Computed values

RhSi (space group Pnma), Mn migration by the interstitial mechanism, axes b < a < c | RPBE on r2SCAN geometries (remark: not checked against measurements) | migration barrier Em (∥ [010]) 0.85 eV | activation energy for migration within the (100) plane 0.97 eV | barrier to long-range 3D migration 1.50 eV | formation energy of the highest transition state for Mn migration, referenced to bulk Mn 3.33 eV
Si adatom on ZrSi2(130) (C49 phase, Si-terminated), most stable bulk-truncated termination | DFT (PBEsol) (remark: the same calculation in r2SCAN missed its lab check on pure metals' adatoms; a lower path may exist; this ideal face wouldn't be stable in equilibrium) | energy barrier to migration parallel to [001] 0.75 eV | migration energy perpendicular to [001] 1.15 eV | ΔE_mig (⊥ [001], relative to lowest metastable state on path) 1.15 eV
diffusion of the pair of substitutional Sn and a vacancy on Si sites in bulk tetragonal MoSi2 | DFT (PBEsol) (remark: the same calculation in r2SCAN missed its lab check) | diffusion barrier 0.86 eV
orthorhombic MoN (space group Pnma), Mg(i) migration, b < c < a | optB86b-vdW on r2SCAN geometries (remark: not checked against measurements; the perfect host can distort, which makes this less sure) | migration barrier Em (∥ [010]) 2.18 eV | barrier to long-range 3D migration 2.74 eV | formation energy of the highest transition state for Mg migration, referenced to bulk Mg 9.19 eV
diffusion of the pair of substitutional Cl and a vacancy on Si sites along the coherent interface of C54 TiSi2(001) with O-terminated α-quartz SiO2(0001), matched at 1:1 surface cells, rotated by 0.1°, SiO2 strained by -2.9% and -3.4%, with a the shortest axis and c the longest | DFT (r2SCAN) (remark: this method missed its lab check; an idealized interface) | [110] migration barrier 2.80 eV | migration barrier in the plane, perpendicular to [110] 2.80 eV | lowest-direction migration energy relative to bulk 1.65 eV | migration barrier in the easiest direction minus the bulk's, plus the segregation energy -2.11 eV
trigonal Ta2N (space group P-31m), vacancy-mediated migration of Bi, on the Ta sublattice, in a pair with one Ta vacancy | PBEsol on r2SCAN geometries (remark: not checked against measurements; activation energies built on it missed their lab check) | activation energy for migration within the (001) plane 4.45 eV | upper-bound activation energy for migration in three dimensions 5.06 eV | peak energy of the highest impurity–vacancy exchange step, measured from the most strongly bound impurity–vacancy pair 4.31 eV
cubic CoSi2 (space group Fm-3m), vacancy-mediated migration of K, on the Si sublattice, in a pair with one Si vacancy | RPBE on r2SCAN geometries (remark: not checked against measurements; an upper bound; activation energies built on it missed their lab check) | barrier to long-range 3D migration 3.08 eV
cubic Mo3Si (space group Pm-3n), vacancy-mediated migration of In, on the Mo sublattice, in a pair with one Mo vacancy | optB86b-vdW on r2SCAN geometries (remark: not checked against measurements; an upper bound; activation energies built on it missed their lab check) | barrier to long-range 3D migration 3.34 eV | peak energy of the highest impurity–vacancy exchange step, measured from the most strongly bound impurity–vacancy pair 3.01 eV
Nb2N (space group P-31m), Be migration by the interstitial mechanism | optB86b-vdW on r2SCAN geometries (remark: not checked against measurements) | activation energy for migration within the (001) plane 1.98 eV | barrier to long-range 3D migration 2.93 eV | formation energy of the highest transition state for Be migration, referenced to bulk Be 3.94 eV
zinc-blende ZnS (space group F-43m), Be(i) migration, path: the lowest for long-range travel, charge +2 | hybrid DFT (HSE06) (remark: not checked against measurements) | activation energy for migration 1.38 eV | migration volume ΔVm = ∂Em/∂P 0.7 Å³ | minimum ∂Em/∂ε_biax over orientations, (001) plane, tensile strain positive -11 meV/% | rate of change of the diffusion barrier with equibiaxial tensile strain in the (001) plane, highest value over orientations 6 meV/% | smallest signed change in migration barrier per unit tensile strain over all orientations, uniaxial stress along [110] -27 meV/% | upper limit over orientations of the slope of hopping barrier versus tensile strain, uniaxial loading along [110] 24 meV/%
diffusion of the pair of substitutional Ag and a vacancy on Si sites along the (211) twin boundary in C11b WSi2 | DFT (PBEsol) (remark: not checked against measurements) | [1-20] migration barrier 2.08 eV | [21-5] migration barrier 2.08 eV | lowest-direction migration energy relative to bulk 1.34 eV
diffusion of the interstitial B along the (110) twin boundary in MnP-type NiSi | DFT (PBEsol) (remark: not checked against measurements; the defect's lowest form includes an antisite, and might come apart; some host atoms leave their sites in the lowest form) | [001] migration barrier 0.65 eV | [1-10] migration barrier 0.65 eV | lowest-direction migration energy relative to bulk -0.35 eV | migration barrier in the easiest direction minus the bulk's, plus the segregation energy -0.72 eV
cubic RuSi (space group Pm-3m), vacancy-mediated migration of Ge, on the Si sublattice, in a pair with one Si vacancy | optB86b-vdW on r2SCAN geometries (remark: not checked against measurements; activation energies built on it missed their lab check) | barrier to long-range 3D migration 1.76 eV | peak energy of the highest impurity–vacancy exchange step, measured from the most strongly bound impurity–vacancy pair 1.73 eV
rutile GeO2 (space group P42/mnm), S migration by the vacancy mechanism, path: the lowest for long-range travel within one plane, on O's site, paired with a vacancy of O, charge +2 | DFT (r2SCAN) (remark: not checked against measurements) | activation energy for migration 2.18 eV
NiSi2 (space group Fm-3m), In migration by the vacancy mechanism, on Si's site, paired with a vacancy of Si | PBEsol on r2SCAN geometries (remark: not checked against measurements; an upper bound; activation energies built on it missed their lab check) | barrier to long-range 3D migration 1.25 eV | peak energy of the highest impurity–vacancy exchange step, measured from the most strongly bound impurity–vacancy pair 0.48 eV
HfC (space group Fm-3m), Ni migration by the interstitial mechanism | PBEsol on r2SCAN geometries (remark: not checked against measurements) | barrier to long-range 3D migration 1.22 eV | formation energy of the highest transition state for Ni migration, referenced to bulk Ni 6.17 eV
diffusion of the interstitial B along the Σ7 (321)[-111] symmetric tilt grain boundary in CsCl-type RuAl | DFT (r2SCAN) (remark: not checked against measurements) | [-111] migration barrier 1.06 eV | [1-45] migration barrier 2.63 eV | lowest-direction migration energy relative to bulk -0.32 eV | migration barrier in the easiest direction minus the bulk's, plus the segregation energy -1.79 eV
cubic TiN (space group Fm-3m), vacancy-mediated migration of Hf, on the Ti sublattice, in a pair with one Ti vacancy | PBEsol on r2SCAN geometries (remark: not checked against measurements; activation energies built on it missed their lab check) | barrier to long-range 3D migration 4.78 eV | peak energy of the highest impurity–vacancy exchange step, measured from the most strongly bound impurity–vacancy pair 4.78 eV
hexagonal TaSi2 (space group P6_222), vacancy-mediated migration of Rh, on the Si sublattice, in a pair with one Si vacancy | RPBE on r2SCAN geometries (remark: not checked against measurements; activation energies built on it missed their lab check) | migration barrier Em (∥ [001]) 0.88 eV | upper-bound activation energy for migration in three dimensions 1.23 eV | peak energy of the highest impurity–vacancy exchange step, measured from the most strongly bound impurity–vacancy pair 0.76 eV
diffusion of the pair of substitutional Cl and a vacancy on Al sites in bulk Al3Sc | RPBE (remark: the same calculation in r2SCAN missed its lab check) | diffusion barrier 1.41 eV
the Si vacancy on Si-terminated C49 TiSi2(021), top atoms shifted to the lowest form found in the cut's own cell | RPBE (remark: the same calculation in r2SCAN missed its lab check on pure metals' adatoms; its lowest form is 2 × Si vacancy plus Si adatom; may depend on the cell's size; uses lower magnetic states in which it wasn't relaxed) | energy barrier to migration parallel to [100] 0.36 eV | Q∥ (E_f + Em) for diffusion parallel to [100], stoichiometric crystal at 300 °C 0.74 eV | ETS − E(lowest metastable state) on the migration path along [100] 0.22 eV
anatase TiO2 (space group I4_1/amd), Ni(i) migration, path: the lowest for long-range travel, charge +2 | DFT (r2SCAN) (remark: not checked against measurements) | activation energy for migration 0.64 eV
NbB2 (space group P6/mmm), Rh migration by the vacancy mechanism, on Nb's site, paired with a vacancy of Nb | optB86b-vdW on r2SCAN geometries (remark: not checked against measurements; activation energies built on it missed their lab check) | activation energy for migration within the (001) plane 4.55 eV | upper-bound activation energy for migration in three dimensions 7.81 eV | peak energy of the highest impurity–vacancy exchange step, measured from the most strongly bound impurity–vacancy pair 1.47 eV
cubic MgO (space group Fm-3m), Au(i) migration, path: the lowest for long-range travel, charge -1 | DFT (r2SCAN) (remark: not checked against measurements) | activation energy for migration 0.99 eV
hexagonal Ti3SiC2 (space group P6_3/mmc), vacancy-mediated migration of Na, on the Si sublattice, in a pair with one Si vacancy | PBEsol on r2SCAN geometries (remark: not checked against measurements; activation energies built on it missed their lab check) | activation energy for migration within the (001) plane 0.93 eV | peak energy of the highest impurity–vacancy exchange step, measured from the most strongly bound impurity–vacancy pair 0.69 eV
tetragonal TiAl3 (space group I4/mmm), vacancy-mediated migration of K, on the Al sublattice, in a pair with one Al vacancy | DFT (r2SCAN) (remark: not checked against measurements; activation energies built on it missed their lab check) | activation energy for migration within the (001) plane 1.83 eV | upper-bound activation energy for migration in three dimensions 2.57 eV | peak energy of the highest impurity–vacancy exchange step, measured from the most strongly bound impurity–vacancy pair 1.83 eV
cubic NbC (space group Fm-3m), vacancy-mediated migration of Pd, on the Nb sublattice, in a pair with one Nb vacancy | PBEsol on r2SCAN geometries (remark: not checked against measurements; the ideal crystal is unstable in this method; activation energies built on it missed their lab check) | barrier to long-range 3D migration 4.05 eV | peak energy of the highest impurity–vacancy exchange step, measured from the most strongly bound impurity–vacancy pair 4.05 eV
Nb (space group Im-3m), Sb migration by the vacancy mechanism, on Nb's site, paired with a vacancy of Nb | DFT (r2SCAN) (remark: not checked against measurements) | barrier to long-range 3D migration 0.79 eV | peak energy of the highest impurity–vacancy exchange step, measured from the most strongly bound impurity–vacancy pair 0.76 eV | impurity–vacancy binding energy (positive if attractive) 0.41 eV
hexagonal Os (space group P6_3/mmc), vacancy-mediated migration of Ir, on the Os sublattice, in a pair with one Os vacancy | DFT (r2SCAN) (remark: not checked against measurements) | activation energy for migration within the (001) plane 3.25 eV | upper-bound activation energy for migration in three dimensions 3.41 eV | peak energy of the highest impurity–vacancy exchange step, measured from the most strongly bound impurity–vacancy pair 3.02 eV | impurity–vacancy binding energy (positive if attractive) 0.19 eV
cubic AuAl2 (space group Fm-3m), vacancy-mediated migration of Rh, on the Al sublattice, in a pair with one Al vacancy | optB86b-vdW on r2SCAN geometries (remark: not checked against measurements; activation energies built on it missed their lab check) | barrier to long-range 3D migration 1.92 eV | peak energy of the highest impurity–vacancy exchange step, measured from the most strongly bound impurity–vacancy pair 1.92 eV
zinc-blende BN, Si(i) migration, path: the lowest for long-range travel, charge 0 | DFT (PBEsol) (remark: not checked against measurements) | activation energy for migration 5.29 eV | migration volume ΔVm = ∂Em/∂P 2.5 Å³ | minimum ∂Em/∂ε_biax over orientations, (001) plane, tensile strain positive -126 meV/% | rate of change of the diffusion barrier with equibiaxial tensile strain in the (001) plane, highest value over orientations -76 meV/% | smallest signed change in migration barrier per unit tensile strain over all orientations, uniaxial stress along [110] -457 meV/% | upper limit over orientations of the slope of hopping barrier versus tensile strain, uniaxial loading along [110] 330 meV/%
diffusion of the pair of substitutional Mo and a vacancy on Al sites along the Σ5 (310)[001] symmetric tilt grain boundary in CsCl-type IrAl | RPBE (remark: not checked against measurements) | [1-30] migration barrier 4.59 eV